Formula & System & Method & Remark & Polar cation–anion offset (out of plane, cation plane no. 2) [Å] & Polar cation–anion offset (out of plane, cation plane no. 3) [Å] & Polar cation–anion offset (out of plane, cation plane no. 4) [Å] & Polar cation–anion offset (out of plane, cation plane no. 5) [Å] & Polar cation–anion offset (out of plane, cation plane no. 6) [Å] & Polar cation–anion offset (out of plane, cation plane no. 7) [Å] \\
\hline
MFM capacitor at V = 0 (film: Pca21 HfO$_{2}$ (001), both electrodes: W (110)) & 8 cation planes thick, bcc W strained to fit the film, abrupt single-domain model, polarization counted from cubic fluorite, with 1/2 O removed and 1/2 N added for each outermost cation at its top interface, polarized away from the top interface, planes counted from the interface that the polarization points away from & r²SCAN+rVV10 & not checked against measurements & 0.30 & 0.31 & 0.31 & 0.31 & 0.32 & 0.32 \\
a shorted capacitor of polar (Pca21) Hf0.5Zr0.5O2 (001) between Ti-ended TiN(111) electrodes & 8 cation planes thick, ordered alloy, rock-salt TiN strained to fit the film, abrupt single-domain model, polarization counted from cubic fluorite, polarized from bottom to top, with one added O atom between cation planes 7 and 8 from the bottom, one per 79 Å², neutral cell, planes counted from the interface that the polarization points away from & r²SCAN+rVV10 & not checked against measurements; the added atom left the layer that it was put in; the film became distorted at an interface & 0.26 & 0.27 & 0.27 & 0.28 & 0.28 & 0.17 \\